First-principles data

ML GeS (structure type: SnS) (under +2% uniaxial strain along the zigzag direction, armchair lattice constant fixed, relaxed from a polar initial structure) was studied in LDA (remark: not checked against measurements), where its a_armchair equals 3.965 Å, its lattice constant along the zigzag direction equals 3.789 Å, its thickness from atomic positions (z_max − z_min) equals 2.40 Å, its in-plane polar displacement of the cations along the armchair (AC) direction equals 0.329 Å, its in-plane 2D polarization equals 341 pC/m and its effective charge from the dipole moment per metal atom divided by its polar displacement equals 4.9 e.

Within PBEsol, ML SnTe (structure type: SnS) (under +4% uniaxial strain along the zigzag direction, armchair lattice constant fixed, relaxed from a polar initial structure) (remark: not checked against measurements; it has no polar well) is found to have an a_armchair of 4.473 Å, a lattice constant along the zigzag direction of 4.652 Å, a thickness from atomic positions (z_max − z_min) of 3.09 Å, an in-plane polar displacement of the cations along the armchair (AC) direction of 0.064 Å, a σAC (2D stress along armchair, positive for tension) of 0.88 N/m and a zigzag component of the 2D stress (tension taken as positive) of 1.72 N/m.